First-principles data

Calculations on orthorhombic PtRu5Sc6 [Immm] with r2SCAN meta-GGA yield an interband ε2 (3 eV) of 12 and an interband ε2 (5 eV) of 13.
Calculations on orthorhombic SnAu2La2 [Immm] with r2SCAN meta-GGA yield an interband ε2 (3 eV) of 9.0 and an interband ε2 (5 eV) of 9.4.
Calculations on monoclinic CoCuKSe3 [P2_1/m] with r2SCAN meta-GGA yield an interband ε2 (3 eV) of 4.5 and an interband ε2 (5 eV) of 5.2.
With r2SCAN meta-GGA, we obtain for tetragonal RhLaPF [P4/nmm] an interband ε2 (3 eV) of 11 and an interband ε2 (5 eV) of 5.6.
With r2SCAN meta-GGA, we obtain for LiRh [P-6m2] an interband ε2 (3 eV) of 19 and an interband ε2 (5 eV) of 4.6.
Calculations on Ba2Ag3InBi4 [P-4m2] with r2SCAN+rVV10 yield an interband ε2 (0.5 eV) of 26, an interband ε2 (0.75 eV) of 14, an interband ε2 (1 eV) of 12, an interband ε2 (1.25 eV) of 12, an interband ε2 (1.5 eV) of 15 and an interband ε2 (2 eV) of 17.
With r2SCAN meta-GGA, we obtain for CoPdSb [P4/nmm] an interband ε2 (3 eV) of 13 and an interband ε2 (5 eV) of 7.3.
With r2SCAN meta-GGA, we obtain for Mg2ZrCu [P4mm] an interband ε2 (0.5 eV) of 29, an interband ε2 (0.75 eV) of 32, an interband ε2 (1 eV) of 24, an interband ε2 (1.25 eV) of 18, an interband ε2 (1.5 eV) of 18 and an interband ε2 (2 eV) of 19.
With r2SCAN meta-GGA, we obtain for Sc3AsP2 [P-3m1] an interband ε2 (0.5 eV) of 3.0, an interband ε2 (0.75 eV) of 0.54, an interband ε2 (1 eV) of 5.2, an interband ε2 (1.25 eV) of 16, an interband ε2 (1.5 eV) of 15 and an interband ε2 (2 eV) of 13.
With r2SCAN meta-GGA, we obtain for orthorhombic Rh5Ta2Ge [Pbam] an interband ε2 (3 eV) of 29 and an interband ε2 (5 eV) of 12.
Calculations on tetragonal YSr4S5 [I4/m] with r2SCAN+rVV10 yield an interband ε2 (0.5 eV) of 2.3, an interband ε2 (0.75 eV) of 1.5, an interband ε2 (1 eV) of 0.79, an interband ε2 (1.25 eV) of 0.54, an interband ε2 (1.5 eV) of 0.35 and an interband ε2 (2 eV) of 0.17.
Calculations on tetragonal AuCu2AsS4 [I-42m] with r2SCAN meta-GGA yield an interband ε2 (3 eV) of 9.4 and an interband ε2 (5 eV) of 4.8.
Calculations on tetragonal SnZr2Mg [I4/mmm] with r2SCAN meta-GGA yield an interband ε2 (0.5 eV) of 34, an interband ε2 (0.75 eV) of 29, an interband ε2 (1 eV) of 23, an interband ε2 (1.25 eV) of 24, an interband ε2 (1.5 eV) of 21 and an interband ε2 (2 eV) of 18.
Calculations on orthorhombic SnRhMg3 [Cmcm] with r2SCAN meta-GGA yield an interband ε2 (0.5 eV) of 47, an interband ε2 (0.75 eV) of 29, an interband ε2 (1 eV) of 27, an interband ε2 (1.25 eV) of 23, an interband ε2 (1.5 eV) of 19 and an interband ε2 (2 eV) of 17.
Calculations on monoclinic Tl6Hg3SeS2 [C2/m] with r2SCAN+rVV10 yield an interband ε2 (3 eV) of 25 and an interband ε2 (5 eV) of 3.9.
With r2SCAN meta-GGA, we obtain for tetragonal Fe8Si [I4/mmm] an interband ε2 (0.5 eV) of 80, an interband ε2 (0.75 eV) of 46, an interband ε2 (1 eV) of 34, an interband ε2 (1.25 eV) of 28, an interband ε2 (1.5 eV) of 23 and an interband ε2 (2 eV) of 19.
With r2SCAN meta-GGA, we obtain for orthorhombic ordered PdGe0.5Si0.5 [Pmc2_1] an interband ε2 (3 eV) of 14 and an interband ε2 (5 eV) of 9.3.
With r2SCAN meta-GGA, we obtain for hexagonal Ir3ZrY2 [P6_3/mmc] an interband ε2 (0.5 eV) of 79, an interband ε2 (0.75 eV) of 46, an interband ε2 (1 eV) of 27, an interband ε2 (1.25 eV) of 29, an interband ε2 (1.5 eV) of 28 and an interband ε2 (2 eV) of 23.
Calculations on hexagonal Al3Ta5C [P6_3/mcm] with r2SCAN meta-GGA yield an interband ε2 (3 eV) of 15 and an interband ε2 (5 eV) of 9.0.
With r2SCAN meta-GGA, we obtain for La6Ge3N2 [I4/mmm] an interband ε2 (3 eV) of 13 and an interband ε2 (5 eV) of 7.7.
With r2SCAN meta-GGA, we obtain for tetragonal Al4AuAg3Sr2 [P-4m2] an interband ε2 (3 eV) of 4.7 and an interband ε2 (5 eV) of 4.6.
Calculations on orthorhombic RhRuMoW [Pmmm] with r2SCAN meta-GGA yield an interband ε2 (0.5 eV) of 53, an interband ε2 (0.75 eV) of 31, an interband ε2 (1 eV) of 27, an interband ε2 (1.25 eV) of 31, an interband ε2 (1.5 eV) of 39 and an interband ε2 (2 eV) of 36.
Calculations on orthorhombic GaPtScGe [Cmc2_1] with r2SCAN meta-GGA yield an interband ε2 (0.5 eV) of 37, an interband ε2 (0.75 eV) of 22, an interband ε2 (1 eV) of 23, an interband ε2 (1.25 eV) of 30, an interband ε2 (1.5 eV) of 29 and an interband ε2 (2 eV) of 21.
With r2SCAN meta-GGA, we obtain for monoclinic Sn4Ni2La3 [C2/m] an interband ε2 (3 eV) of 10 and an interband ε2 (5 eV) of 8.9.
Calculations on tetragonal Pt2BaP2 [P4/nmm] with r2SCAN meta-GGA yield an interband ε2 (0.5 eV) of 31, an interband ε2 (0.75 eV) of 10, an interband ε2 (1 eV) of 6.8, an interband ε2 (1.25 eV) of 10, an interband ε2 (1.5 eV) of 16 and an interband ε2 (2 eV) of 12.
With r2SCAN meta-GGA, we obtain for trigonal Zn8RuSc3 [P3m1] an interband ε2 (3 eV) of 16 and an interband ε2 (5 eV) of 9.1.
With r2SCAN meta-GGA, we obtain for rhombohedral GaMg3Sr2 [R-3m] an interband ε2 (3 eV) of 6.2 and an interband ε2 (5 eV) of 2.5.
Calculations on trigonal Ni8Sc3Y [P3m1] with r2SCAN meta-GGA yield an interband ε2 (3 eV) of 13 and an interband ε2 (5 eV) of 7.8.
With r2SCAN meta-GGA, we obtain for orthorhombic Ir6MgSc5 [Immm] an interband ε2 (0.5 eV) of 50, an interband ε2 (0.75 eV) of 59, an interband ε2 (1 eV) of 55, an interband ε2 (1.25 eV) of 39, an interband ε2 (1.5 eV) of 25 and an interband ε2 (2 eV) of 13.
Calculations on tetragonal AgIrMg2 [P4/mmm] with r2SCAN meta-GGA yield an interband ε2 (3 eV) of 11 and an interband ε2 (5 eV) of 4.0.
With r2SCAN meta-GGA, we obtain for tetragonal ZrHfGe [I4/mmm] an interband ε2 (3 eV) of 13 and an interband ε2 (5 eV) of 9.4.
With r2SCAN meta-GGA, we obtain for orthorhombic Al4Ag4Y3 [Immm] an interband ε2 (0.5 eV) of 78, an interband ε2 (0.75 eV) of 41, an interband ε2 (1 eV) of 31, an interband ε2 (1.25 eV) of 24, an interband ε2 (1.5 eV) of 18 and an interband ε2 (2 eV) of 10.